1. the gas-phase dissociative electron attachment e⁻ + BMe2(dmp) → BMe(dmp) + CH3⁻, dmp: 3-dimethylaminopropyl: ωB97M-V//ωB97X-D3(BJ) (remark: not checked against measurements) thermochemical threshold energy at 0 K 4.09 eV
2. intermediate of the gas-phase silylation Ir(acac)(cod) + SiH2Cl2 → Ir(SiHCl2)(cod) + Hacac, singlet, whose only reacting bonds are the old Ir-O and the new Ir-Si; Hacac: acetylacetone (enol), acac: acetylacetonate, cod: 1,5-cyclooctadiene: ωB97M-V//ωB97X-D3(BJ) (remark: not checked against measurements) enthalpy at 298 K relative to the separated reactants -81.1 kJ/mol
3. the gas-phase protolysis Si(CH3)3(N(CH3)2) + CH3C(O)OH → Si(CH3)2(N(CH3)2)(OC(CH3)(O)) + CH4: transition-state theory with Eckart tunneling on r2SCAN-D4//ωB97X-D3(BJ) (remark: the same calculation in ωB97M-V missed its lab check on rates) log10 of the rate constant in cm³ molecule⁻¹ s⁻¹ (100 °C, high-pressure limit) -34.9, log10 of the rate constant in cm³ molecule⁻¹ s⁻¹ (200 °C, high-pressure limit) -31.1, log10 of the rate constant in cm³ molecule⁻¹ s⁻¹ (300 °C, high-pressure limit) -28.5, log10 of the rate constant in cm³ molecule⁻¹ s⁻¹ (400 °C, high-pressure limit) -26.6
4. gas-phase protolysis Sc(MeCp)3 + HI → Sc(MeCp)2I + MeCpH, MeCpH: 1-methylcyclopentadiene: PBE0-D3(BJ)//ωB97X-D3(BJ) (remark: the same calculation in ωB97M-V missed its lab check on transition metals' reaction enthalpies) reaction enthalpy at 298 K -108.8 kJ/mol
5. non-crystalline In–Ga–Zn oxide with [In]:[Ga]:[Zn] = 1:2:1, O atom (bonded to 1 In and 2 Ga; 3.27 Å from the defect) at an O vacancy with one H 3.9 Å away (charge -1; as H on metal; the missing O was bonded to 2 Ga and 1 Zn; the metals nearest to the vacant site are Ga at 1.3 Å, Ga at 2.1 Å, In at 2.1 Å, Ga at 3.3 Å and Ga at 3.4 Å): r2SCAN meta-GGA (remark: not checked against measurements; a learned potential made the glass; metals trap two of the electrons, and in HSE06 such forms are almost never as stable as charge +1; without the cell's charged background, about 0.2 eV higher per unit of positive charge; with the core hole its sign may differ) initial-state O 1s binding-energy shift (relative to its element's mean in the defect-free film) -0.37 eV, initial-state O 1s binding-energy shift (relative to the same atom without the defect) -0.35 eV
6. non-crystalline In-Zn oxide of metal composition In:Zn = 1:5, O atom (neighbours Zn at 1.89 Å (which has 4 O), Zn at 1.96 Å (4 O), Zn at 2.00 Å (5 O), Zn at 2.18 Å (5 O)), defect-free, quenched sample 4, 1 eV broadening, energy scale calibrated to ZnO's measured peak: r2SCAN with a full core hole (remark: not checked against measurements; a learned potential made the glass) peak cross-section of the O K-edge absorption (1st of 3 peaks) 0.99 Mb, peak cross-section of the O K-edge absorption (2nd of 3 peaks) 0.95 Mb, peak cross-section of the O K-edge absorption (3rd of 3 peaks) 0.43 Mb
7. monoclinic zirconia (P2₁/c), Ga_{Zr}–Ga_{Zr} complex, charge -1, spin 1/2, about C1 symmetry, nucleus: O with 2 Zr at 2.02 to 2.04 Å and 1 Ga at 2.07 Å, 2.56 Å from the atom with the most spin: r2SCAN on HSE06 geometries (remark: this charge is never the stable one) quadrupole coupling eQVzz/h of ¹⁷O -0.84 MHz, net spin on the atom (in its Voronoi cell) 0.056 electrons
8. bixbyite indium oxide, Mo_{In}–V_{In} complex, charge +1, spin 1/2, on the In site with 6 O at a mean 2.18 Å and the In site with 6 O at a mean 2.19 Å, about C1 symmetry, nucleus: In with 6 O at 2.11 to 2.27 Å, 2.22 Å from the atom with the most spin: DD-PBE0 on HSE06 geometries (remark: this charge is never the stable one; the isotropic part lacks core polarization) isotropic ¹¹⁵In hyperfine coupling a -72.3 MHz, axial ¹¹⁵In hyperfine coupling b (A∥ = a + 2b) -2.53 MHz
9. interstitial O in amorphous InGaZnO4 (cooled at 270 K/ps), at a site where it rests at charge 0 as a peroxide ion, with O bonded to In at 2.15 Å, In at 2.21 Å, Zn at 2.36 Å, and O bonded to Zn at 1.99 Å, Zn at 2.12 Å, Fermi level at the conduction band minimum, against ½O2: HISS (remark: a learned potential made the glass; not checked against measurements, and a related check on crystals missed; a single hole may be bound too weakly; one site in one model; a lower form of another sort isn't counted) formation energy (charge -1) 0.13 eV
10. the transition state of the gas-phase abstraction Cu(dmap)2 + OH → Cu(CH3N(CH2)CH2CH(CH3)O)(dmap) + H2O, singlet path; dmap: 1-dimethylamino-2-propoxide: ωB97X-D3(BJ) (remark: spin-contaminated) magnitude of the imaginary frequency 1343 cm-1, total Hirshfeld charge on the first reactant's atoms 0.16 e, magnitude of the net spin population on the first reactant's atoms 0.59
11. an extra Hf atom in amorphous Ni50Ta50, relaxed from the largest voids, mean over sites: PBEsol on r2SCAN geometries (remark: not checked against measurements; a learned potential made the glass) solution energy (against bulk Hf) 0.32 eV
12. reaction Si₃H₈* → SiH₃SiH₂SiH₂* + H* on Si-terminated NbSi₂(101̄2) precovered with 7.8 CH₃ per nm², 1.53 nm² cell: harmonic transition-state theory on rev-vdW-DF2 (remark: this method missed its lab check on clean surfaces' barriers; the surface itself rearranges; it may split as it lands; may include a further rebuilding of the surface; getting through the layer probably has a higher barrier) log10 of the forward rate constant in s⁻¹ (200 °C) 11.8, log10 of the forward rate constant in s⁻¹ (300 °C) 11.6, log10 of the forward rate constant in s⁻¹ (400 °C) 11.5